{"compound": "TlAtO3", "space_group": "R3m", "method": "r²SCAN", "formation energy from the elements [eV/atom]": -0.55}
{"compound": "Ag11In9", "space_group": "P2/m", "method": "r²SCAN", "formation energy from the elements [eV/atom]": -0.05}
{"compound": "ErNi3Al9", "space_group": "R32", "method": "r²SCAN", "formation energy from the elements [eV/atom]": -0.56}
{"compound": "Co2NiPdN", "space_group": "P4/mmm", "method": "r²SCAN", "formation energy from the elements [eV/atom]": -0.01}
{"compound": "LiCuIn2Se4", "space_group": "I-4", "method": "r2SCAN+rVV10", "formation energy from the elements [eV/atom]": -0.78}
{"compound": "C13H14BClN4O4", "space_group": "P-1", "method": "r2SCAN+rVV10", "formation energy from the elements [eV/atom]": -0.37}
{"compound": "Fr3MnCl5", "space_group": "I4/mcm", "method": "r2SCAN+U+rVV10", "formation energy from the elements [eV/atom]": -2.05}
{"compound": "La3MgIn2", "space_group": "P-3m1", "method": "r²SCAN", "formation energy from the elements [eV/atom]": -0.49}
{"compound": "FrAuI3", "space_group": "I4/mmm", "method": "r2SCAN+rVV10", "formation energy from the elements [eV/atom]": -0.81}
{"compound": "TlNiPaS3", "space_group": "Cmcm", "method": "r²SCAN", "formation energy from the elements [eV/atom]": -1.27}
{"compound": "Ba3LaTa3O12", "space_group": "R3m", "method": "r²SCAN", "formation energy from the elements [eV/atom]": -3.34}
{"compound": "In (indium)", "space_group": "P63/mmc", "method": "r²SCAN", "formation energy from the elements [eV/atom]": 0.00}
{"compound": "Sc2AgAl2", "space_group": "C2/m", "method": "r²SCAN", "formation energy from the elements [eV/atom]": -0.38}
{"compound": "K2ThRe2N6", "space_group": "C2/m", "method": "r²SCAN", "formation energy from the elements [eV/atom]": -0.69}
{"compound": "CuZn(OH)3Cl", "space_group": "P21/m", "method": "r2SCAN+U+rVV10", "formation energy from the elements [eV/atom]": -1.18}
{"compound": "Eu(TeO3)Cl", "space_group": "Pnma", "method": "r²SCAN", "formation energy from the elements [eV/atom]": -2.03}